Simulation summary

| crystal | system | theory | remark | result |
|---|---|---|---|---|
| amorphous InGaZnO4 with a low mass density of 4.75 g cm⁻³ | O atom (neighbours Ga at 1.86 Å (which has 4 O), Ga at 1.87 Å (4 O), In at 2.17 Å (5 O); 2.55 Å from the defect) at an O vacancy (charge +2; the missing O was bonded to 3 In and 1 Ga; nearest metals In at 2.0 Å, In at 2.2 Å, Ga at 2.4 Å, In at 2.8 Å and Zn at 3.6 Å), broadening width 1 eV, energies corrected to reproduce the experimental peak in ZnO | LAK with a full core hole on r2SCAN geometries | such values missed their lab check; a learned potential made the glass; includes a lasting rearrangement of the glass | oxygen K-edge XAS onset (0.25 Mb cross-section threshold) 532.36 eV; centre of gravity of the oxygen K-edge X-ray absorption spectrum over 528–548 eV 538.58 eV; O K-edge XANES peak energy (peak 1 of 3) 534.1 eV; photon energy of O K-edge absorption peak 2 of 3 536.3 eV; hν at O K-edge XAS peak 3 of 3 543.9 eV |
| amorphous Ga-Zn mixed oxide with a molar Ga-to-Zn ratio of 2:1 | O atom (neighbours Ga at 1.82 Å (which has 4 O), Ga at 1.87 Å (5 O), Ga at 1.92 Å (4 O)), quenched sample no. 3, free of defects, convolved with a 1 eV broadening function, energies calibrated on the observed peak of ZnO | r2SCAN with half a core hole | such values missed their lab check; a learned potential made the glass | oxygen K-edge XAS onset (0.25 Mb cross-section threshold) 533.20 eV; centre of gravity of the oxygen K-edge X-ray absorption spectrum over 528–548 eV 539.66 eV; O K-edge XANES peak energy (peak 1 of 2) 534.8 eV; photon energy of O K-edge absorption peak 2 of 2 539.0 eV |